DFT results

- Ni<sub>12</sub>Al<sub>4</sub>C (#123): DFT (r2SCAN) electric field gradient V<sub>zz</sub> at C 0.44 ×10²¹ V/m², EFG asymmetry (C) 0.00